r2SCAN gives Ba3CdCrO6 (R-3c) a largest atomic spin magnetic moment of 2.160 μ_B. LDA gives MgMnTe2 (P-3m1) (remark: not the ground state) a largest atomic spin magnetic moment of 4.613 μ_B.